Calculations on an O atom (bonded to 2 In, 1 Ga and 1 Zn; 3.91 Å from the defect) at an O vacancy holding one H (charge +1; as H on metal; the missing O was bonded to 2 Ga and 1 Zn; nearest metals Ga at 1.7 Å, Zn at 1.8 Å, Ga at 2.1 Å, Zn at 3.6 Å and In at 3.6 Å) in amorphous phase of InGaZnO$_{4}$ (3 K/ps quench) with r2SCAN meta-GGA (remark: not checked against measurements; a learned potential made the glass; includes a lasting rearrangement of the glass; without the cell's charged background, about 0.2 eV higher per unit of positive charge; with the core hole its sign may differ) yield an initial-state ΔBE(O 1s) vs. the O mean in the defect-free film of 0.26 eV and an initial-state chemical shift of the O 1s XPS binding energy from the same atom's defect-free value of 0.11 eV.